Computed values

## CHBr + Cl channel of gas-phase CHClBr dissociation
PBE0-D3(BJ)//ωB97X-D3(BJ) results
remark: not checked against measurements; a ground state's spin is unsure
D_0: 3.94 eV